Calculated properties

Q: What does r2SCAN+rVV10 give for HfZr2Cl6 (hafnium zirconium chloride) [Cm]?
A: The density is 5.00 g/cm³, the energy above competing phases is 1 meV/atom and the cohesive energy is 4.92 eV/atom.

Task: estimate the r2SCAN result for Sr3Pd3AlH12 (strontium palladium aluminum hydride) [R-3m].
Answer: net magnetic moment 0.0 μB per atom